DFT results

4H-SiC, vacancy on the Si sublattice, 4H polytype, charge -3, spin 1/2, on the quasi-cubic site of Si, about Cs symmetry, nucleus: Si with 4 C at 1.83 to 1.91 Å, 1.83 Å from the atom with the most spin, mean of 2 alike
functional: HSE06 hybrid DFT
Voronoi atomic spin population ρ: 0.006 electrons
s-projected spin magnetization within the atom's PAW sphere: -0.004 electrons
l = 1 component of the spin population in the atom's PAW sphere: -0.008 electrons
integrated d spin density inside the atomic PAW sphere: 0.011 electrons

second intermediate in the aqueous cleavage of the Si-O bond of SiF3-OSi(OH)3 (a cluster model of SiO2) by water (helped by NH3), 3 further explicit waters, etchant at 1 mol/L, associative path; at this point: adduct
functional: ωB97M-V/SMD//B3LYP-D4
Wiberg bond order between the central Si and the leaving O: 0.68
net atomic charge of the silicon centre from intrinsic atomic orbitals: 2.00 e
partial charge on the leaving oxygen from intrinsic atomic orbital analysis: -1.03 e

α-quartz SiO2 (P3221), interstitial C, charge 0
functional: r2SCAN meta-GGA
remark: such values missed their lab check
initial-state O 1s core-level binding-energy shift relative to the perfect crystal (single atom 3.2 Å from the defect center, lower value of the 2 inequivalent sites at that distance): -0.19 eV
O 1s BE shift vs. defect-free bulk in the initial-state approximation (single atom 3.2 Å from the defect centre, higher-valued of 2 environments at this distance): 0.16 eV
O 1s XPS binding energy shift from the pristine host (initial-state approximation, one atom 3.3 Å away from the defect center): 0.07 eV
O 1s XPS binding energy shift from the pristine host (initial-state approximation, one atom 3.4 Å away from the defect center): 0.11 eV
O 1s XPS binding energy shift from the pristine host (initial-state approximation, one atom 4.8 Å away from the defect center): -0.13 eV

a-InGaZnO4 at a low density of 5.24 g/cm³, O atom (bonded to 1 Ga and 2 Zn; 3.12 Å from the defect) at an O vacancy holding one H (charge -1; as H on metal; the missing O was bonded to 1 In and 2 Zn; nearest metals Zn at 1.9 Å, In at 2.4 Å, Zn at 2.8 Å, Ga at 3.2 Å and Ga at 3.4 Å)
functional: HSE06 on r²SCAN geometries
remark: such values missed their lab check; a learned potential made the glass; metals trap two of the electrons, and in HSE06 such forms are almost never as stable as charge +1
¹⁷O quadrupolar coupling constant C_Q: 5.67 MHz

α-PdCl2(110), reaction Pd* + 2 Cl* → Pd vacancy + PdCl2(g) at a top Pd atom (originally bonded to 4 Cl), 1.55 nm² cell
functional: rev-vdW-DF2//r²SCAN+rVV10
remark: not checked against measurements; another spin state is close in energy
energy required for desorption of the etch product: 4.62 eV

gaseous PH2I⁺, doublet, cation of: iodophosphine
functional: ωB97X-D3(BJ)
Hirshfeld charge on P: 0.39 e
q_Hirshfeld per H atom: 0.09 e
Hirshfeld charge on I: 0.42 e
Hirshfeld spin population on the P atom: 0.57
spin population (Hirshfeld) of each hydrogen atom: 0.04
Hirshfeld spin population on the I atom: 0.35

amorphous HfO2 with 6.7 F per nm², inhibitor layer of butanethiol (bound by BuSH + F* → C4H9S* + HF), 1.19 nm² cell
functional: rev-vdW-DF2//r²SCAN+rVV10
remark: r2SCAN+rVV10 missed its lab check on layers' densities and losses; one patch of a glass that a learned potential made; sensitive to the site; the slab has a lower form; this layer may not form
mean reaction energy of the molecules added between 0 and 0.8 per nm²: 0.11 eV
mean reaction energy of the molecules added between 0.8 and 1.7 per nm²: 0.25 eV
mean reaction energy of the molecules added between 1.7 and 2.5 per nm²: 0.21 eV
mean reaction energy of the molecules added between 2.5 and 3.3 per nm²: 0.68 eV

SbFBr⁻ formation by electron attachment to gas-phase SbF2Br with loss of a neutral fluorine atom
functional: B2GP-PLYP-D3(BJ)//ωB97X-D3(BJ)
remark: not checked against measurements; a ground state's spin is unsure
thermodynamic threshold (T = 0 K): 3.06 eV

tetragonal MoSi2 (I4/mmm), Li at the Mo position
functional: r2SCAN meta-GGA
remark: not checked against measurements; may not be converged with the cell's size
E_sol(Li), μ_Li = E_bulk(Li), μ_Mo = E_bulk(Mo): 2.93 eV

amorphous TiO2, one H2O molecule, at one cell's bottleneck, centred 2.04 Å from the nearest atom of the undisturbed glass, closest contact H to O 1.59 Å, at the transition state
functional: r²SCAN+rVV10
remark: a learned potential made the glass; for the intact gas, which may also react with the glass; the gas only turns or shifts at the saddle; a lower path may be missing
largest harmonic wavenumber of the guest species with the host immobilized: 3310 cm^-1
harmonic vibrational frequency of the guest's 2nd highest mode with the glass atoms frozen: 3210 cm^-1
3rd highest harmonic eigenfrequency of the guest with the glass immobilised: 1560 cm^-1
4th highest guest harmonic frequency in the frozen-host approximation: 1070 cm^-1
5th highest guest harmonic frequency in the frozen-host approximation: 920 cm^-1
6th highest guest harmonic frequency in the frozen-host approximation: 450 cm^-1

gaseous CoCl⁺, quartet, cation of: cobalt monochloride
functional: ωB97X-D3(BJ)
vibrational zero-point energy: 0.031 eV
harmonic vibrational frequency: 498 cm^-1

amorphous Ga2O3 (a-Ga2O3), O atom (neighbours Ga at 1.88 Å (which has 5 O), Ga at 1.91 Å (5 O), Ga at 1.99 Å (5 O)), defect-free, melt-quenched sample 1, broadened by 1 eV, energy scale aligned to the experimental peak of ZnO
functional: r²SCAN with a full core hole
remark: such values missed their lab check; a learned potential made the glass
oxygen K-edge XAS onset (0.25 Mb cross-section threshold): 532.56 eV
spectral centroid E_c of the oxygen K-edge absorption in the range 528 to 548 eV: 539.19 eV
energy position of peak 1 of 3 in the O K-edge X-ray absorption near-edge structure: 534.2 eV
position of the 2nd of 3 oxygen K-edge absorption peaks: 536.7 eV
O K-edge XANES peak position (peak 3 of 3): 540.2 eV

CuAu-I ordered In0.5Ga0.5As, C–H complex (C_As–H_i), In and Ga in alternate (001) planes (the real alloy is mostly random), charge 0, atom: As with 2 Ga at 2.41 to 2.51 Å and 2 In at 2.65 to 2.66 Å, 3.4 Å from the defect
functional: r2SCAN meta-GGA
QTAIM atomic charge of As in the ground state: -0.69 e
Bader charge difference Δq of As (defective minus pristine crystal): 0.00 e

charge-compensated Mo-doped monoclinic Hf0.5Zr0.5O2 (P21/c) with Mo on 12.5% of the metal sites and metal vacancies on 6.25% of the metal sites, zero stress, one Zr14Hf12Mo4O64 special quasirandom structure (SQS)
functional: r²SCAN+rVV10
mass density: 7.284 g/cc
effective frequency of the polar lattice vibrations: 334 cm^-1

free-standing (-101) slab of monoclinic (P21/c) Hf0.5Zr0.5O2 with 8 cation layers, alternating Hf and Zr planes, 1 O per surface per 35 Å² cell replaced by 2 F each
functional: r²SCAN+rVV10
remark: not checked against measurements
eff. coordination no., cation layer 1 from the surface, avg. of both faces: 5.6
eff. coordination no., cation layer 2 from the surface, avg. of both faces: 6.7
eff. coordination no., cation layer 3 from the surface, avg. of both faces: 6.7
eff. coordination no., cation layer 4 from the surface, avg. of both faces: 6.7

PtF3/PtSi(011), Si-terminated, axes b < a < c
functional: RPBE//rev-vdW-DF2
remark: the same calculation in rev-vdW-DF2 missed its lab check on binding energies; some starts fell apart, so it may be short-lived
harmonic ΔG_ads at 200 °C, 10 Pa: -2.95 eV
harmonic ΔG_ads at 300 °C, 10 Pa: -2.68 eV
harmonic ΔG_ads at 400 °C, 10 Pa: -2.40 eV